First-principles data

When trigonal SrZn2Sb2 (P-3m1, trigonal) (at 2 GPa) is calculated with DFT (PBEsol), the density of states within about 0.2 eV of the Fermi level is 0.041 states/eV per atom.
When NaCl-type lanthanum monoselenide (at 6 GPa) is calculated with DFT (PBE), the density of states within about 0.2 eV of the Fermi level is 0.576 states/eV per atom and the mean Fermi velocity is 7.027 10⁵ m/s.
We ran optB86b-vdW on trigonal ScTaS2 (P-3m1, trigonal) ((11-20) in-plane biaxial strain of +3%) (remark: doubtful) and found that its density of states within about 0.2 eV of the Fermi level is 0.257 states/eV per atom and its mean Fermi velocity is 3.068 10⁵ m/s.
When trigonal titanium(IV) sulfide (P-3m1, trigonal) ((0001) in-plane biaxial strain of -1.5%) is calculated with r2SCAN+rVV10, the density of states within about 0.2 eV of the Fermi level is 0.083 states/eV per atom, the energy relative to the unstrained cell is 5.250 meV/atom and the mean in-plane stress, positive in tension is -2.808 GPa.
When rhombohedral Co3Sn2Te2 (R-3m, rhombohedral) is calculated with DFT-LDA, the density of states within about 0.2 eV of the Fermi level is 0.791 states/eV per atom.
We ran DFT (PBEsol) on TaSF2 (P4/mmm) and found that its density of states within about 0.2 eV of the Fermi level is 0.443 states/eV per atom, its mean Fermi velocity is 5.204 10⁵ m/s, its shear modulus (Hill average) is 48.00 GPa, its Young's modulus (Hill average) is 126.8 GPa, its elastic constant C11 is 283.9 GPa and its elastic constant C12 is 17.63 GPa.
When Re2S3Se (P3m1) is calculated with LDA+SOC, the density of states within about 0.2 eV of the Fermi level is 0.737 states/eV per atom.
When LiMg2Ag (Fm-3m) is calculated with DFT (PBEsol), the density of states within about 0.2 eV of the Fermi level is 0.332 states/eV per atom and the mean Fermi velocity is 10.55 10⁵ m/s.
We ran LDA (VWN) on rock-salt LaSb (Fm-3m) (at 2 GPa) and found that its density of states within about 0.2 eV of the Fermi level is 0.148 states/eV per atom.
When Al (Fm-3m) (at 12 GPa) is calculated with DFT (PBEsol), the density of states within about 0.2 eV of the Fermi level is 0.354 states/eV per atom and the mean Fermi velocity is 14.69 10⁵ m/s.
We ran DFT (PBEsol) on CaGa2Sb2 (R-3m) and found that its density of states within about 0.2 eV of the Fermi level is 0.075 states/eV per atom.
We ran RPBE on La2FeAlO6 (P4/mmm) (at 12 GPa) and found that its density of states within about 0.2 eV of the Fermi level is 0.251 states/eV per atom, its spin polarisation near the Fermi level is -55.53 % and its largest spin moment on one atom is 2.105 μB.
We ran DFT (PBEsol) on tetragonal CrMoC2 (P4/mmm, tetragonal) and found that its density of states within about 0.2 eV of the Fermi level is 0.595 states/eV per atom, its mean Fermi velocity is 3.417 10⁵ m/s, its spin polarisation near the Fermi level is 22.37 % and its largest spin moment on one atom is 1.791 μB.
We ran revPBE on Ti4MoN5 (P-6m2) and found that its density of states within about 0.2 eV of the Fermi level is 0.791 states/eV per atom.
We ran PBE+rVV10L on cubic ZrNi2 (Fd-3m, cubic) and found that its density of states within about 0.2 eV of the Fermi level is 1.032 states/eV per atom.
We ran LDA (VWN) on Si3C (R3m) and found that its density of states within about 0.2 eV of the Fermi level is 0.231 states/eV per atom and its mean Fermi velocity is 8.201 10⁵ m/s.
We ran DFT (PBEsol) on rock-salt AgF (Fm-3m) (-1% biaxial strain in the (110) plane) (remark: doubtful) and found that its density of states within about 0.2 eV of the Fermi level is 0.215 states/eV per atom.
We ran r2SCAN meta-GGA on cubic Laves phase SrIr2 and found that its density of states within about 0.2 eV of the Fermi level is 0.960 states/eV per atom.
When orthorhombic FeCo9 (Amm2, orthorhombic) is calculated with r2SCAN meta-GGA, the density of states within about 0.2 eV of the Fermi level is 0.901 states/eV per atom, the spin polarisation near the Fermi level is -68.47 % and the largest spin moment on one atom is 2.850 μB.
We ran DFT (PBEsol) on cubic zinc metatitanate (Pm-3m, cubic) (at the lattice parameters of CdTiO3) (remark: doubtful) and found that its density of states within about 0.2 eV of the Fermi level is 0.114 states/eV per atom.
We ran DFT (PBE) on tetragonal CoIn2Ni (P4/mmm, tetragonal) and found that its density of states within about 0.2 eV of the Fermi level is 0.560 states/eV per atom, its spin polarisation near the Fermi level is -20.66 % and its largest spin moment on one atom is 0.886 μB.
We ran DFT (PBE) on rhombohedral Mn2Fe4CdSn (R-3m, rhombohedral) and found that its density of states within about 0.2 eV of the Fermi level is 1.285 states/eV per atom, its spin polarisation near the Fermi level is -41.31 % and its largest spin moment on one atom is 2.619 μB.
We ran r2SCAN meta-GGA on HgTe (P63/mmc) (remark: doubtful) and found that its density of states within about 0.2 eV of the Fermi level is 0.149 states/eV per atom.
We ran DFT (PBE) on trigonal Ti3SSe5 (P3m1, trigonal) and found that its density of states within about 0.2 eV of the Fermi level is 0.286 states/eV per atom.
We ran DFT (PBEsol) on TaNb3N4 (Pmmm) and found that its density of states within about 0.2 eV of the Fermi level is 0.419 states/eV per atom.
When cubic GeIn (Pm-3m, cubic) (at the lattice parameters of PdIn) is calculated with r2SCAN meta-GGA, the density of states within about 0.2 eV of the Fermi level is 0.428 states/eV per atom and the mean Fermi velocity is 14.61 10⁵ m/s.
When L10 NiCu (P4/mmm, tetragonal) is calculated with r2SCAN meta-GGA (remark: doubtful), the density of states within about 0.2 eV of the Fermi level is 0.965 states/eV per atom.
We ran WC on AuInSn (Cm) and found that its density of states within about 0.2 eV of the Fermi level is 0.418 states/eV per atom.
We ran rev-vdW-DF2 on hexagonal NbMoSe2Te2 (P-6m2, hexagonal) ((0001) in-plane biaxial strain of -2%) and found that its density of states within about 0.2 eV of the Fermi level is 0.620 states/eV per atom, its energy relative to the unstrained cell is 9.533 meV/atom and its mean in-plane stress, positive in tension is -3.060 GPa.
We ran DFT (PBEsol) on rhombohedral Co3NiSi4 (R3, rhombohedral) (-1.5% axial strain in the [1-100] direction) and found that its density of states within about 0.2 eV of the Fermi level is 0.391 states/eV per atom, its energy relative to the unstrained cell is 2.433 meV/atom and its uniaxial stress, positive in tension is -4.874 GPa.
We ran r2SCAN+D4 on tetragonal AuInO2 (P4mm, tetragonal) and found that its density of states within about 0.2 eV of the Fermi level is 0.538 states/eV per atom and its mean Fermi velocity is 2.253 10⁵ m/s.
When Ta2S5 (I4/mmm) is calculated with DFT-LDA, the density of states within about 0.2 eV of the Fermi level is 0.421 states/eV per atom.